DFT results

- potassium lithium barium fluoride KLiBaF$_4$ (No. 63): r²SCAN formation enthalpy -3.53 eV per atom